Q: What does B2GP-PLYP-D3(BJ)//ωB97X-D3(BJ) give for the gas-phase dissociation Cr(acac)3 → Cr(acac)2 + acac (acac: acetylacetonato) (remark: not checked against measurements)?
A: The bond dissociation energy at 0 K is 3.38 eV.

Q: What does B2GP-PLYP-D3(BJ)//ωB97X-D3(BJ) give for the gas-phase dissociation Ru(Me-amd)2(CO)2 → Ru(Me-amd)(CO)2 + Me-amd (Me-amd: N,N'-dimethylacetamidinato) (remark: not checked against measurements)?
A: The bond dissociation energy at 0 K is 3.31 eV.

Task: estimate the ωB97M-V//ωB97X-D3(BJ) result for bond scission in a free Si2H5 molecule to form SiH2 and SiH3 (remark: not checked against measurements).
Answer: bond dissociation energy at 0 K 2.31 eV

Task: estimate the ωB97M-V//ωB97X-D3(BJ) result for the gas-phase dissociation HfI(NMe2) → HfI + NMe2 (remark: not checked against measurements).
Answer: bond dissociation energy at 0 K 4.11 eV

Task: estimate the ωB97M-V//ωB97X-D3(BJ) result for the gas-phase dissociation SiH2(nPr) → SiH(nPr) + H (remark: not checked against measurements).
Answer: bond dissociation energy at 0 K 2.73 eV

Q: What does PBE0-D3(BJ)//ωB97X-D3(BJ) give for the gas-phase dissociation SiFI → SiI + F (remark: not checked against measurements)?
A: The bond dissociation energy at 0 K is 5.93 eV.

Task: estimate the PBE0-D3(BJ)//ωB97X-D3(BJ) result for the gas-phase dissociation Zr(OEt) → Zr + OEt (remark: not checked against measurements; an atom's spin-orbit lowering may be too small; a structure keeps a stray imaginary mode).
Answer: bond dissociation energy at 0 K 4.70 eV

Task: estimate the ωB97M-V//ωB97X-D3(BJ) result for the gas-phase dissociation SnCl2(NH2) → SnCl2 + NH2 (remark: not checked against measurements).
Answer: bond dissociation energy at 0 K 1.26 eV

Task: estimate the r²SCAN-D4//ωB97X-D3(BJ) result for the gas-phase dissociation Ni(C2Me2)(CO)3 → Ni(C2Me2)(CO)2 + CO (C2Me2: 2-butyne) (remark: not checked against measurements).
Answer: bond dissociation energy at 0 K 0.66 eV

Q: What does CCSD(T)//ωB97X-D3(BJ) give for the gas-phase dissociation MoCp(CO) → Mo(CO) + Cp (remark: not checked against measurements; some of this molecule's thresholds have a large triples correction; a ground state's spin is unsure)?
A: The bond dissociation energy at 0 K is 4.33 eV.

Task: estimate the r²SCAN-D4//ωB97X-D3(BJ) result for bond scission in a free Ru(O2CH)2 molecule to form Ru(O2CH) and O2CH (remark: not checked against measurements).
Answer: bond dissociation energy at 0 K 4.45 eV

Q: What does r²SCAN-D4//ωB97X-D3(BJ) give for the gas-phase dissociation Si(NMe2)2(OMe) → Si(NMe2)(OMe) + NMe2 (remark: not checked against measurements)?
A: The bond dissociation energy at 0 K is 1.91 eV.